First-principles data

compound	case	method	remark	¹⁷O QCC (C_Q) [MHz]	EFG tensor asymmetry
amorphous InGaZnO4 quenched at 3 K/ps	O atom (bonded to 1 In, 1 Ga and 1 Zn; 3.48 Å from the defect) at interstitial H (charge +1; as a hydroxyl; nearest metals Zn at 2.4 Å, In at 2.7 Å, Zn at 2.9 Å, Ga at 3.0 Å and Zn at 3.0 Å)	DFT-r2SCAN	such values missed their lab check; a learned potential made the glass; includes a lasting rearrangement of the glass	5.17	0.04